Calculated properties

We ran r²SCAN on TiPt3Cu2 [Cmmm] and found that its formation energy is -0.62 eV/atom.